DFT results

Ba2PtO2 (space group I4/mmm) was studied in r²SCAN, where its magnetic moment equals 0.0 μB per atom.
Within HSEsol, Ag₆AuSc₅(SeO₄)₁₂ (space group C2/m, monoclinic) is found to have a magnetic moment of 0.0 μB per atom.
Ti6Nb2C7 (space group P4332) was studied in r²SCAN, where its magnetic moment equals 0.0 μB per atom.
Within r²SCAN, Ba₂Pt (space group P-3m1, trigonal) is found to have a magnetic moment of 0.0 μB per atom.
Within r²SCAN, YOCl (space group Pmmn) is found to have a magnetic moment of 0.0 μB per atom.
Within HSE06, Au₂ScInO₄ (space group P-3m1, trigonal) is found to have a magnetic moment of 0.0 μB per atom.
pyrochlore calcium pyrotantalate was studied in r²SCAN, where its magnetic moment equals 0.0 μB per atom.
Within r²SCAN, HoAgO2 (space group P63/mmc) (remark: 4f moments left out) is found to have a magnetic moment of 0.0 μB per atom.
Within r²SCAN, AlTi₃SiN₆ (space group P2₁/m, monoclinic) is found to have a magnetic moment of 0.0 μB per atom.
Within r²SCAN, W₇Te₁₂S₁₄ (space group P3, trigonal) is found to have a magnetic moment of 0.0 μB per atom.
Within r2SCAN+rVV10, Cs₄ZnSe₄ (space group P2₁2₁2, orthorhombic) is found to have a magnetic moment of 0.0 μB per atom.
manganese diphosphide (MnP₂) (space group Pnnm, orthorhombic) was studied in r²SCAN, where its magnetic moment equals 0.0 μB per atom.
Fe₇Si (space group Pm-3, cubic) was studied in r²SCAN, where its magnetic moment equals 2.2 μB per atom.
Within r2SCAN+rVV10, Pb₂CdS₃ (space group P-3m1, trigonal) is found to have a magnetic moment of 0.0 μB per atom.
IrOsSbTeSeS (space group Pca2₁, orthorhombic) was studied in r2SCAN+rVV10, where its magnetic moment equals 0.0 μB per atom.
NiIrSn3 (space group Pnma) was studied in r²SCAN, where its magnetic moment equals 0.0 μB per atom.
Within r²SCAN, Sr₃Mg₃Al₈ (space group Immm, orthorhombic) is found to have a magnetic moment of 0.0 μB per atom.
Cs₄RbLi₄Te₄ (space group I4/mmm, tetragonal) was studied in r2SCAN+rVV10, where its magnetic moment equals 0.0 μB per atom.
Within r2SCAN+rVV10, Sc₆AsSe₅ (space group C2/m, monoclinic) is found to have a magnetic moment of 0.0 μB per atom.
Within r2SCAN+U+rVV10, T-cupric oxide is found to have a magnetic moment of 0.0 μB per atom.
Zn3Si5C2N6 (space group I-43m) was studied in r²SCAN, where its magnetic moment equals 0.0 μB per atom.
ThPaN₂ (space group P4/mmm, tetragonal) was studied in r²SCAN, where its magnetic moment equals 0.0 μB per atom.
PaTi₃₀C₃₁ (space group R-3, rhombohedral) was studied in r²SCAN, where its magnetic moment equals 0.0 μB per atom.
Within r²SCAN, YZr₃N₄ (space group P6₃mc, hexagonal) is found to have a magnetic moment of 0.0 μB per atom.
Re₃As₇ (space group Im-3m, cubic) was studied in r2SCAN+rVV10, where its magnetic moment equals 0.0 μB per atom.
Ti16B31C (space group P-6m2) was studied in r²SCAN, where its magnetic moment equals 0.0 μB per atom.
Within r2SCAN+rVV10, CuHgZnAlTe₄ (space group Pc, monoclinic) is found to have a magnetic moment of 0.0 μB per atom.
Cd4Ta2O9 (space group Cc) was studied in r²SCAN, where its magnetic moment equals 0.0 μB per atom.
Y₂Bi₁₂PtRuO₂₄ (space group P1, triclinic) was studied in r²SCAN (remark: the magnetic order is undecided), where its magnetic moment equals 0.0 μB per atom.
TlBi₂GaO₆ (space group Pcc2, orthorhombic) was studied in r²SCAN, where its magnetic moment equals 0.0 μB per atom.
Sc₄SnSe₃ (space group I4/mmm, tetragonal) was studied in PBEsol, where its magnetic moment equals 0.0 μB per atom.
CsAg₃Se₂ (space group C2/m, monoclinic) was studied in r2SCAN+rVV10, where its magnetic moment equals 0.0 μB per atom.